Computed values

Formula & Space group & Case & Theory & Remark & Result \\
\hline
PtSnSe4 & #10 & - & LDA (VWN) & doubtful & DOS within ~0.2 eV of EF 0.104 states/eV per atom \\
InSbSe3 & R3m & +0.75% biaxial strain in the (0001) plane & DFT-LDA & - & cell volume per atom 24.9 Å3/atom \\